DFT results

At the HSE06 level, Ir on Ta's site in Ta3N5 in Cmcm (on the 8f site with 6 N neighbours at a mean 2.09 Å) shows a closest iridium–nitrogen distance, charge state -1 of 2.02 Å, an Ir displacement from the ideal lattice site, charge state -1 of 0.07 Å, a closest iridium–nitrogen distance, charge state -2 of 2.07 Å and an Ir displacement from the ideal lattice site, charge state -2 of 0.09 Å.

According to HSE06, an Ir-for-Si substitution (Ir(Si)) in orthorhombic silicon carbodiimide nitride in Aea2 has a closest iridium–nitrogen distance, charge state -2 of 2.04 Å, an Ir displacement from the ideal lattice site, charge state -2 of 0.38 Å, a closest iridium–nitrogen distance, charge state -3 of 1.89 Å, an Ir displacement from the ideal lattice site, charge state -3 of 0.87 Å, a closest iridium–carbon distance, charge state -4 of 1.95 Å and an Ir displacement from the ideal lattice site, charge state -4 of 1.09 Å.